crystal, space group, functional, remark, H adsorption energy (HSE06) [eV], OH adsorption energy (HSE06) [eV], HSE06 adsorption energy difference E_ads(H) − E_ads(OH) [eV]
ordered Hf0.25Zr0.75C(100) surface, "Pm-3m, No. 221", the study of adsorption in HSE06 (starting from r2SCAN's structures), on one of two sides that nearly tie, -0.74, 0.233, -0.97